Simulation summary

melt-quenched amorphous Ga–Ge–As–Se–S (10 at.% Ga, 11.5 at.% Ge, 24 at.% As, 19.6 at.% Se and 34.9 at.% S); a learned potential; density 3.709 g cm⁻³; number density (ρ<sub>N</sub>) 37.24 atoms/nm³; MCN 2.735
melt-quenched amorphous Si<sub>0.595</sub>Al<sub>0.405</sub>O<sub>x</sub>; a learned potential; density 2.397 g cm⁻³; number density (ρ<sub>N</sub>) 71.61 atoms/nm³; average cation CN 4.086